Calculated properties

1. MoSi5C6 (P3m1): AM05 heat of formation -0.06 eV/atom
2. WC-type VN: DFT-r2SCAN heat of formation -1.36 eV/atom [measured: VN (Fm-3m): formation enthalpy -217 kJ/mol, or -1.12 eV/atom (298 K)]
3. Hf2CoPtGe2 (P3m1): DFT-HSE06 heat of formation -0.74 eV/atom
4. K2NaVO8 (I-42m): AM05 heat of formation -1.44 eV/atom